Calculated properties

| Formula | Symmetry | measured | Theory | Remark | Formation enthalpy [eV/atom] |
|---|---|---|---|---|---|
| magnesium yttrium tin oxide (MgY2SnO6) | #148 | - | DFT (PBEsol) | - | -2.9 |
| CsSrCl3 | P4/mbm | - | BEEF-vdW | - | -2.5 |
| Ag3ZrF7 | Cm | - | r²SCAN+rVV10 | - | -2.5 |
| Mg-La-Mn-Al compound MgLaMn2Al | #119 | - | DFT (r2SCAN) | doubtful: it relaxed to a cell whose proportions differ from the given one's by over 8% | 0.0 |
| ordered SrPbGeSb1.5As0.5 | #8 | - | DFT (LDA) | doubtful: it includes the strain energy of another functional's geometry | -0.4 |
| Ti-W-Ni compound Ti2WNi | #225 | - | hybrid DFT (HSE06) | - | -0.1 |
| Ti-Ir-Cu compound TiIr2Cu | #123 | - | r²SCAN+SOC | - | -0.6 |
| LaAcCs2Se2S2 | #10 | - | DFT (PBEsol) | - | -1.8 |
| strontium ruthenium copper silicide (SrRuCuSi2) | #119 | - | DFT (r2SCAN) | - | -0.5 |
| ScCoH6 | R-3m | - | BLYP | - | -0.3 |
| CsRbN3I | P4212 | - | optB88-vdW | - | -0.8 |
| InCu2BTe2Se2 | #1 | - | hybrid DFT (HSE06) | - | -0.3 |
| hafnium cobalt zinc germanide (HfCo2ZnGe2) | #164 | - | DFT (PBEsol) | - | -0.4 |
| ordered In0.2Al0.8As0.2Sb0.8 | #160 | - | PET-OMAD-S (machine-learned potential) | - | -0.1 |
| Ca5AsP7 | #8 | - | DFT (LDA) | doubtful: it includes the strain energy of another functional's geometry | -1.0 |
| TiWC | Cm | - | hybrid DFT (HSE06) | doubtful: it includes the strain energy of another functional's geometry | -0.5 |
| lithium silver telluride (LiAgTe) | #187 | - | DFT (r2SCAN) | - | -0.5 |
| wurtzite BiIn | - | - | TM | - | 0.1 |
| KNO2 | #44 | KNO2 (phase not stated): formation enthalpy -370.2 kJ/mol (298 K) | DFT (PBEsol) | - | -1.0 |
| CaMg2NSb | P4/mmm | - | r²SCAN+D3(BJ) | - | -0.9 |
| Zr3CN2 | #71 | - | DFT (r2SCAN) | - | -1.7 |
| Sr-Ca-Cu compound Sr2CaCu | #99 | - | DFT (PBEsol) | - | 0.0 |
| Ca3Na3AsSb2 | #189 | - | MS1 | - | -0.8 |
| InPSnS | R3m | - | AM05 | doubtful: it includes the strain energy of another functional's geometry | -0.1 |